Computed values

crystal	space group	theory	result
Ni<sub>4</sub>IrPt<sub>5</sub>	P4/mmm	DFT (r2SCAN)	sizes of spin moments (with spin-orbit coupling, Ni) 0.89 μB; sizes of spin moments (with spin-orbit coupling, Ir) 0.13 μB; net spin moment (with spin-orbit coupling) 4.56 μB per formula unit
monoclinic calcium copper uranium sulfide Ca2Cu2US5	C2/m, no. 12	DFT (r2SCAN)	sizes of spin moments (with spin-orbit coupling, U) 1.80 μB; net spin moment (with spin-orbit coupling) 1.90 μB per formula unit
MnIrO<sub>4</sub>	P2<sub>1</sub>/c	r2SCAN+U	sizes of spin moments (with spin-orbit coupling, Mn) 2.64 μB; sizes of spin moments (with spin-orbit coupling, Ir) 0.24 μB
NiAs-type MnSb	P63/mmc	DFT (r2SCAN)	sizes of spin moments (with spin-orbit coupling, Mn) 3.88 μB; sizes of spin moments (with spin-orbit coupling, Sb) 0.17 μB; net spin moment (with spin-orbit coupling) 3.72 μB per formula unit